| Crystal | System | Method | Remark | Result |
|---|---|---|---|---|
| 4H-SiC | Be_C, 4H phase, k site of the C sublattice, net charge +4, off-center relaxation of Be to a vacancy–interstitial-type geometry, N_def = 1 x 10^20 cm^-3, no phonon scattering by free electrons or holes | HSE06 (partly with r²SCAN force constants) + T-matrix and Boltzmann transport | the same calculation in r2SCAN missed its lab check on dopants that give free carriers; the defect's scattering is probably a little low; from a small supercell, whose images affect the defect strongly | mean defect-induced phonon scattering rate at 2 THz 0.27 ns⁻¹; mean defect-induced phonon scattering rate at 3 THz 2.0 ns⁻¹; mean defect-induced phonon scattering rate at 4 THz 41 ns⁻¹; mean defect-induced phonon scattering rate at 6 THz 210 ns⁻¹; mean defect-induced phonon scattering rate at 8 THz 130 ns⁻¹; mean defect-induced phonon scattering rate at 12 THz 150 ns⁻¹ |
| β-Ga2O3 | Fe_Ga, defect density 1e20 cm⁻³, oct. Ga site, charge state 0, 2S = 5 | HSE06 (partly with r²SCAN force constants) + T-matrix and Boltzmann transport | the same calculation in r2SCAN missed its lab check; leaves out scattering by the defect's spin or reorientation; the change in the bonds probably reaches beyond the atoms calculated | mean defect-induced phonon scattering rate at 1.5 THz 0.065 ns⁻¹; mean defect-induced phonon scattering rate at 2 THz 0.24 ns⁻¹; mean defect-induced phonon scattering rate at 3 THz 0.66 ns⁻¹; mean defect-induced phonon scattering rate at 4 THz 2.8 ns⁻¹; mean defect-induced phonon scattering rate at 6 THz 3.1 ns⁻¹ |